DFT results

compound, case, functional, remark, mean hop length along the easiest endless path [Å]
an extra O atom in amorphous Ta50Si20N30, mean over cells, r2SCAN on a learned potential's geometries, a learned potential made the glass, 1.4